Calculated properties

a C dangling bond (backed by three Si) near the interface of SiO2 on the polar faces of 4H-SiC (model 3), 1.0 Å into the 4H-SiC from interface 2, the C face, (000-1), of 4H-SiC against SiO2 by HISS (remark: one site in one model; one charge is only metastable; the same calculation in HSE06 failed its lab check) → transition level above valence band of 4H-SiC (+1/0) -0.08 eV